Computed values

Sc3Rh2In3 (space group P-62m), Ag substituting for Rh, 1 in 6 by LDA → near-Fermi-level density of states (DOS, window half-width ≈ 0.4 eV) 0.611 states/eV per atom
D024 TiPd3 (space group P63/mmc) by WC → near-Fermi-level density of states (DOS, window half-width ≈ 0.4 eV) 0.491 states/eV per atom
CsCl-type RuSi (space group Pm-3m), Cd substituting for Si, 1 in 16 by BEEF-vdW → near-Fermi-level density of states (DOS, window half-width ≈ 0.4 eV) 0.185 states/eV per atom
CaPtSi (space group P213) by PBEsol → near-Fermi-level density of states (DOS, window half-width ≈ 0.4 eV) 0.286 states/eV per atom
Zn2TiHf (space group Fm-3m, #225), mercury replacing zinc (Hg_Zn), substituted fraction x = 1/16 by r2SCAN+SOC → near-Fermi-level density of states (DOS, window half-width ≈ 0.4 eV) 0.573 states/eV per atom
Mo5B2P (space group I4/mcm, #140) by HSE06 → near-Fermi-level density of states (DOS, window half-width ≈ 0.4 eV) 0.503 states/eV per atom
B2 CoTi, platinum replacing titanium (Pt_Ti), substituted fraction x = 1/16 by MVS → near-Fermi-level density of states (DOS, window half-width ≈ 0.4 eV) 0.663 states/eV per atom, spin polarisation in the vicinity of the Fermi level 41.35 %, net μ_spin per cell 11.51 μ_B, largest local magnetic moment (spin contribution) 1.395 μ_B
GaZnSc2 (space group P4/mmm, #123), lead replacing gallium (Pb_Ga), substituted fraction x = 1/8 by TM → near-Fermi-level density of states (DOS, window half-width ≈ 0.4 eV) 0.613 states/eV per atom
W5NbTa2 (space group Pmm2, #25), neutral tungsten on the tantalum site (W_Ta) (12-fold site), 32-atom supercell by HSE06 → near-Fermi-level density of states (DOS, window half-width ≈ 0.4 eV) 0.615 states/eV per atom
Pt5Se7Te3 (space group Cm, #8), neutral tellurium on the selenium site (Te_Se) (site 3 of 7), 45-atom supercell by HSE06+D3(BJ) → near-Fermi-level density of states (DOS, window half-width ≈ 0.4 eV) 0.234 states/eV per atom
SnTiSc2N (space group P4/mmm, #123), phosphorus replacing nitrogen (P_N), substituted fraction x = 1/6 by r2SCAN → near-Fermi-level density of states (DOS, window half-width ≈ 0.4 eV) 0.815 states/eV per atom
L21 FeCo2Si, silver replacing iron (Ag_Fe), substituted fraction x = 1/8 by HISS → near-Fermi-level density of states (DOS, window half-width ≈ 0.4 eV) 0.205 states/eV per atom, spin polarisation in the vicinity of the Fermi level 4.90 %, net μ_spin per cell 42.75 μ_B, largest local magnetic moment (spin contribution) 3.328 μ_B